MgAu$_{7}$Al$_{2}$ (I4/mmm), (110) facet, t$_{film}$ = 8.5 Å
functional: r2SCAN+SOC
E$_{vac}$ − E$_{F}$: 4.66 eV